a (0001)-oriented quartz-type germanium oxide surface (7.6 Å thick film) was studied in r2SCAN meta-GGA, where its surface energy γ equals 1.03 J/m^2.
Within DFT-LDA, a neutral P vacancy (site 5 of 6) in InGa3B2P6 (space group P3m1) (36-atom cell, from the pure elements) (remark: doubtful: it includes the strain energy of another functional's geometry) is found to have a defect formation enthalpy ΔHf of 3.07 eV.
Within DFT (PBE), InGaAl2N4 (space group Pm) is found to have a mean separation ⟨d⟩ between gallium and its 4 closest neighbors of 1.991 Å and a mean separation ⟨d⟩ between indium and its 4 closest neighbors of 2.134 Å.
The (100) surface of indium aluminum oxide (InAlO3) (space group C2/m, no. 12) (12.6 Å thick film) was studied in DFT (PBEsol), where its computed smallest direct gap equals 2.615 eV.
a (11-20)-oriented ordered Na1.5Li1.5Sb surface (space group P3m1, no. 156) (12.7 Å thick film) was studied in HSE06@PBE, where its computed energy band gap equals 1.36 eV.
cesium tin lead chloride (Cs4SnPb3Cl12) (space group Im-3m, no. 229) was studied in PBE+D3(BJ) (remark: doubtful: it includes the strain energy of another functional's geometry), where its excess enthalpy over a mechanical mixture of Pm-3m CsPbCl3 and Pm-3m CsSnCl3 equals 0.827 meV/atom.
Within PET-OMat-S (machine-learned potential), the (100) surface of In2AlP2Sb (space group Imm2) (4.2 Å film) is found to have a surface energy γ of 0.43 J/m^2.
a (010)-oriented ordered Sr0.5Ca0.5Zn2P2 surface (space group C2/m, no. 12) (8.0 Å thick film) was studied in DFT (PBEsol), where its E_vac − E_VBM equals 4.06 eV.